Simulation summary

| crystal | symmetry | system | functional | calculated bandgap energy [eV] |
|---|---|---|---|---|
| TiNiSi2 | - | (100) thin film, about 11 Å thick (on the ordered crystal's own axes), with Ta for the outermost Ti | HSE06 | 0.00 |
| TaSnSSe3 | Pm, monoclinic | 2D sheet, 2 layers | r2SCAN+D3(BJ) | 0.00 |
| MnFeAl2 | Fm-3m | (110) surface, 6.1 Å film | HSE06 | 0.00 |
| Fe2Pd3Ni | C2/m | - | HSE06 | 0.00 |